Simulation summary

Task: estimate the ωB97M-V/SMD//B3LYP-D4 result for the second transition state in the aqueous cleavage of the Si-N bond of Si(OSiH3)(NH2)2-NHSiH3 (a cluster model of silicon oxynitride) by OH⁻ (3 further explicit waters, etchant at 1 mol/L, associative path; at this point: H transfer).
Answer: Si-N Wiberg bond order (bond to the leaving group) 0.46, intrinsic atomic orbital charge on the central Si 1.73 e and intrinsic atomic orbital charge on the leaving N -1.03 e

Q: What does ωB97M-V/SMD//B3LYP-D4 give for the first transition state in the aqueous cleavage of the Si-N bond of Si(NH2)3-NHSi(NH2)3 (a cluster model of silicon nitride) by acid hydrolysis with H3O⁺ (3 further explicit waters, etchant at 1 mol/L, associative path; at this point: Si-O forms)?
A: The Si-N Wiberg bond order (bond to the leaving group) is 0.80, the intrinsic atomic orbital charge on the central Si is 1.74 e, the intrinsic atomic orbital charge on the leaving N is -1.20 e and the Si-O Wiberg bond order (forming bond) is 0.20.

Task: estimate the ωB97M-V/SMD//B3LYP-D4 result for the third intermediate in the aqueous cleavage of the Si-N bond of Si(NH2)3-NHSiH3 (a cluster model of silicon nitride) by HF with H3PO4 (3 further explicit waters, etchant at 1 mol/L, its parts already together, associative path; at this point: adduct).
Answer: Si-N Wiberg bond order (bond to the leaving group) 0.69, intrinsic atomic orbital charge on the central Si 1.77 e and intrinsic atomic orbital charge on the leaving N -1.20 e

Task: estimate the ωB97M-V/SMD//B3LYP-D4 result for the fourth transition state in the aqueous cleavage of the Si-N bond of Si(SiH3)(NH2)2-NHSiH3 (a cluster model of silicon-rich nitride) by HF (3 further explicit waters, etchant at 1 mol/L, associative path; at this point: H transfer).
Answer: Si-N Wiberg bond order (bond to the leaving group) 0.51, intrinsic atomic orbital charge on the central Si 1.47 e and intrinsic atomic orbital charge on the leaving N -1.02 e

Task: estimate the ωB97M-V/SMD//B3LYP-D4 result for the first intermediate in the aqueous cleavage of the Si-N bond of Si(OH)3-N(SiH3)2 (a cluster model of silicon nitride) by F⁻ with NH4⁺ (3 further explicit waters, etchant at 1 mol/L, its parts already together, associative path; at this point: adduct).
Answer: Si-N Wiberg bond order (bond to the leaving group) 0.69, intrinsic atomic orbital charge on the central Si 1.86 e, intrinsic atomic orbital charge on the leaving N -1.33 e and Si-F Wiberg bond order (new bond) 0.45

Task: estimate the ωB97M-V/SMD//B3LYP-D4 result for aqueous Si(NH2)F2-N(SiH3)2 (before any attack on the bond shown by the dash).
Answer: Si-N Wiberg bond order (bond to the leaving group) 0.79, intrinsic atomic orbital charge on the central Si 1.95 e, intrinsic atomic orbital charge on the leaving N -1.35 e, HOMO energy -10.214 eV and LUMO energy (may be a diffuse state) 0.811 eV

Task: estimate the ωB97M-V/SMD//B3LYP-D4 result for TS3 (Si(CH₃)(NH₂)₂-NHSiH₃ + HF, Si–N cleavage path, SiCN cluster model, aq.) (3 further explicit waters, etchant at 1 mol/L, associative path; at this point: 2 H transfers).
Answer: Si-N Wiberg bond order (bond to the leaving group) 0.78, intrinsic atomic orbital charge on the central Si 1.68 e and intrinsic atomic orbital charge on the leaving N -1.17 e

Task: estimate the ωB97M-V/SMD//B3LYP-D4 result for the second intermediate in the aqueous cleavage of the Si-N bond of Si(NH2)2F-NHSiH3 (a cluster model of silicon nitride) by two HF (3 further explicit waters, etchant at 1 mol/L, its parts already together, associative path; at this point: adduct).
Answer: Si-N Wiberg bond order (bond to the leaving group) 0.85, intrinsic atomic orbital charge on the central Si 1.90 e and intrinsic atomic orbital charge on the leaving N -1.17 e

Task: estimate the ωB97M-V/SMD//B3LYP-D4 result for the second transition state in the aqueous cleavage of the Si-N bond of Si(NH2)2(OH)-NH2 (a cluster model of silicon nitride) by acid hydrolysis with H3O⁺ (3 further explicit waters, etchant at 1 mol/L, associative path; at this point: 3 H transfers).
Answer: Si-N Wiberg bond order (bond to the leaving group) 0.41, intrinsic atomic orbital charge on the central Si 1.77 e and intrinsic atomic orbital charge on the leaving N -0.76 e

Task: estimate the ωB97M-V/SMD//B3LYP-D4 result for the second intermediate in the aqueous cleavage of the Si-N bond of SiF3-NH2 (a cluster model of silicon nitride) by acid hydrolysis with H3O⁺ (3 further explicit waters, etchant at 1 mol/L, associative path; at this point: adduct).
Answer: Si-N Wiberg bond order (bond to the leaving group) 0.50, intrinsic atomic orbital charge on the central Si 2.06 e, intrinsic atomic orbital charge on the leaving N -0.77 e and Si-O Wiberg bond order (new bond) 0.54

Task: estimate the ωB97M-V/SMD//B3LYP-D4 result for the second intermediate for Si-N bond breaking in wet etching of silicon nitride by aqueous H₂F₃⁻ (cluster model Si(NH₂)₂(OH)-NHSiH₃) (3 further explicit waters, etchant at 1 mol/L, associative path; at this point: adduct).
Answer: Si-N Wiberg bond order (bond to the leaving group) 0.81, intrinsic atomic orbital charge on the central Si 1.84 e, intrinsic atomic orbital charge on the leaving N -1.18 e and Si-F Wiberg bond order (new bond) 0.49

Q: What does ωB97M-V/SMD//B3LYP-D4 give for the first-formed intermediate en route to Si-N bond rupture when H₃PO₄ attacks Si(NH₂)₂F-NHSiH₃ (a cluster representing silicon nitride) in water (3 further explicit waters, etchant at 1 mol/L, associative path; at this point: adduct)?
A: The Si-N Wiberg bond order (bond to the leaving group) is 0.79, the intrinsic atomic orbital charge on the central Si is 1.81 e, the intrinsic atomic orbital charge on the leaving N is -1.18 e and the Si-O Wiberg bond order (new bond) is 0.59.

Task: estimate the ωB97M-V/SMD//B3LYP-D4 result for the sixth transition state in the aqueous cleavage of the Si-N bond of Si(NH2)3-NHSiF3 (a cluster model of silicon nitride) by HF with H3O⁺ (3 further explicit waters, etchant at 1 mol/L, its parts already together, associative path; at this point: Si-N breaks).
Answer: Si-N Wiberg bond order (bond to the leaving group) 0.18, intrinsic atomic orbital charge on the central Si 1.81 e and intrinsic atomic orbital charge on the leaving N -1.03 e

Task: estimate the ωB97M-V/SMD//B3LYP-D4 result for the first transition state in the aqueous cleavage of the Si-N bond of Si(NH2)2(OH)-NH2 (a cluster model of silicon nitride) by acid hydrolysis with H3O⁺ (3 further explicit waters, etchant at 1 mol/L, associative path; at this point: Si-O forms).
Answer: Si-N Wiberg bond order (bond to the leaving group) 0.52, intrinsic atomic orbital charge on the central Si 1.81 e, intrinsic atomic orbital charge on the leaving N -0.77 e and Si-O Wiberg bond order (forming bond) 0.11

Task: estimate the ωB97M-V/SMD//B3LYP-D4 result for the first intermediate along the reaction coordinate for breaking the Si-N bond of Si(NH₂)F₂-N(SiH₃)₂ (a cluster representing silicon nitride) with OH⁻ in aqueous medium (3 further explicit waters, etchant at 1 mol/L, associative path; at this point: adduct).
Answer: Si-N Wiberg bond order (bond to the leaving group) 0.69, intrinsic atomic orbital charge on the central Si 1.85 e, intrinsic atomic orbital charge on the leaving N -1.32 e and Si-O Wiberg bond order (new bond) 0.67

Q: What does ωB97M-V/SMD//B3LYP-D4 give for the first intermediate in the aqueous cleavage of the Si-N bond of Si(NH2)F2-N(SiH3)2 (a cluster model of silicon nitride) by water (3 further explicit waters, in pure water, associative path; at this point: adduct)?
A: The Si-N Wiberg bond order (bond to the leaving group) is 0.72, the intrinsic atomic orbital charge on the central Si is 1.88 e, the intrinsic atomic orbital charge on the leaving N is -1.34 e and the Si-O Wiberg bond order (new bond) is 0.38.

Q: What does ωB97M-V/SMD//B3LYP-D4 give for the third transition state for Si–N bond cleavage by aqueous H₂PO₄⁻ in the silicon nitride cluster model Si(NH₂)₃-NHSiH₃ (3 further explicit waters, etchant at 1 mol/L, associative path; at this point: Si-N breaks)?
A: The Si-N Wiberg bond order (bond to the leaving group) is 0.12, the intrinsic atomic orbital charge on the central Si is 1.79 e and the intrinsic atomic orbital charge on the leaving N is -1.00 e.

Q: What does ωB97M-V/SMD//B3LYP-D4 give for the second intermediate in the aqueous cleavage of the Si-N bond of Si(NH2)2-NH in the ring Si(NH2)2NH(SiH2NH)2 (a cluster model of silicon nitride) by HF (3 further explicit waters, etchant at 1 mol/L, associative path; at this point: adduct)?
A: The Si-N Wiberg bond order (bond to the leaving group) is 0.74, the intrinsic atomic orbital charge on the central Si is 1.76 e, the intrinsic atomic orbital charge on the leaving N is -1.19 e and the Si-F Wiberg bond order (new bond) is 0.48.

Q: What does ωB97M-V/SMD//B3LYP-D4 give for the second transition state in the aqueous cleavage of the Si-N bond of Si(NHSiH3)2F-NHSiH3 (a cluster model of silicon nitride) by acid hydrolysis with H3O⁺ (3 further explicit waters, etchant at 1 mol/L, associative path; at this point: H transfer)?
A: The Si-N Wiberg bond order (bond to the leaving group) is 0.80, the intrinsic atomic orbital charge on the central Si is 1.79 e and the intrinsic atomic orbital charge on the leaving N is -1.16 e.

Q: What does ωB97M-V/SMD//B3LYP-D4 give for aqueous-phase Si(NH₂)₃-NHCH₃ (reactant state, dash marks the bond to be attacked)?
A: The Si-N Wiberg bond order (bond to the leaving group) is 0.78, the intrinsic atomic orbital charge on the central Si is 1.72 e, the intrinsic atomic orbital charge on the leaving N is -0.88 e, the HOMO energy is -8.701 eV and the LUMO energy (may be a diffuse state) is 0.886 eV.

Task: estimate the ωB97M-V/SMD//B3LYP-D4 result for the first TS in the aqueous-phase, H₂SO₄-promoted hydrolysis of the Si-N bond of silicon nitride modeled as the cluster Si(NH₂)₃-NH₂ (3 further explicit waters, etchant at 1 mol/L, its parts already together, associative path; at this point: Si-O forms).
Answer: Si-N Wiberg bond order (bond to the leaving group) 0.59, intrinsic atomic orbital charge on the central Si 1.78 e, intrinsic atomic orbital charge on the leaving N -0.79 e and Si-O Wiberg bond order (forming bond) 0.07

Task: estimate the ωB97M-V/SMD//B3LYP-D4 result for the second transition structure in the reaction where HF cleaves the Si–N bond of Si(NH₂)₃–NHSi(NH₂)₃ (a molecular model of silicon nitride) in water (3 further explicit waters, etchant at 1 mol/L, associative path; at this point: H transfer).
Answer: Si-N Wiberg bond order (bond to the leaving group) 0.58, intrinsic atomic orbital charge on the central Si 1.77 e and intrinsic atomic orbital charge on the leaving N -1.03 e

Task: estimate the ωB97M-V/SMD//B3LYP-D4 result for the fourth transition state in the aqueous cleavage of the Si-N bond of SiF3-NHSiH3 (a cluster model of silicon nitride) by water (helped by ethylenediamine) (3 further explicit waters, etchant at 1 mol/L, associative path; at this point: H transfer).
Answer: Si-N Wiberg bond order (bond to the leaving group) 0.43, intrinsic atomic orbital charge on the central Si 1.98 e and intrinsic atomic orbital charge on the leaving N -0.95 e

Q: What does ωB97M-V/SMD//B3LYP-D4 give for the seventh transition state in the aqueous cleavage of the Si-N bond of Si(NH2)F2-NHSiH3 (a cluster model of silicon nitride) by water (helped by H3PO4) (3 further explicit waters, etchant at 1 mol/L, associative path; at this point: H transfer)?
A: The Si-N Wiberg bond order (bond to the leaving group) is 0.45, the intrinsic atomic orbital charge on the central Si is 1.88 e and the intrinsic atomic orbital charge on the leaving N is -0.92 e.